Calculated properties

Calculations on In$_3$Al$_4$P$_3$As$_4$ in R3m (pressure: 4.5 GPa) with PBE+D3(BJ) yield a calculated band gap of 0.82 eV.